A neutral Hf interstitial in vacancy-ordered double perovskite Rb2HfCl6 in Fm-3m (36-atom cell) was studied in DFT-PBEsol, where its max. displacement of host atoms equals 0.114 Å. Within DFT-PBEsol, CaCrF5 in C2/c, No. 15 is found to have a ΔEf of -3.20 eV/atom. Within r2SCAN+rVV10, Ca4YSe5 in I4/m, No. 87 is found to have a mean density of states in a window of roughly ±0.2 eV centred on EF of 0.235 states/eV per atom. The (11-20) surface of Ag3Cu2Al2 in R3m, No. 160 (7.0 Å thick layer) was studied in HLE17, where its work function φ equals 4.69 eV. Substitutional Ga on the B site in Sr2Pt6BSb in R-3m, No. 166 (on 1 of 4 sublattice sites) was studied in r2SCAN+SOC (remark: doubtful: it includes the strain energy of another functional's geometry), where its substitutional energy equals 0.92 eV. Within vdW-DF-cx, Ba2MgSbO6 in Fm-3m, No. 225 is found to have a mean density of states in a window of roughly ±0.4 eV centred on EF of 0.658 states/eV per atom. The (110) surface of half-Heusler ZrIrAs in F-43m (4.3 Å film) was studied in r2SCAN+SOC (remark: doubtful: it includes the strain energy of another functional's geometry), where its surface energy equals 1.78 J/m^2. Within DFT (r2SCAN), Zn substituting for Cu in CuHg2BSe4 in I-4 (1 in 5) is found to have an a-axis length of 5.872 Å, a c-axis lattice parameter of 10.53 Å, an average distance from the dopant site to its 4 nearest neighbors of 2.463 Å and a per-atom volume change ΔV/V0 of 1.074 %. Substitutional Ge on the In site in CuIn in P6_3/mmc, No. 194 (on 1 of 12 sublattice sites) was studied in r2SCAN+D3(BJ)+SOC (remark: doubtful: it includes the strain energy of another functional's geometry), where its substitutional energy equals 0.26 eV. Within RS-DDH, neutral Mg on the Zn site (site 2 of 3) in MgCd2Zn3S6 in P3m1, No. 156 (cell size N_atoms = 48) is found to have a calculated widest band gap in the vicinity of the Fermi level of 2.918 eV and a calculated E_LUMO − E_HOMO of 2.918 eV. The (100) surface of CaPtGe in Imm2, No. 44 (4.3 Å thick layer) was studied in DFT-PBEsol, where its mean density of states in a window of roughly ±0.2 eV centred on EF equals 0.344 states/eV per atom. Ba2SrAu6 in P-31m was studied in DFT-PBEsol (remark: doubtful: the average over energy may be far from the value at the Fermi level itself, and can even change the other way), where its mean density of states in a window of roughly ±0.4 eV centred on EF equals 0.350 states/eV per atom.